Crystal  Symmetry  Case  Method  Result
YB3O6(011) slab  Ibam  top layer O, then O and B, from the bulk band edges  HSE06  E_vac − E_CBM 1.97 eV
chalcopyrite CdGeAs2  -  antimony-for-germanium substitution  HSE06  ε(0/1+) − Ev 0.52 eV; donor ionization energy (0/1+) 0.00 eV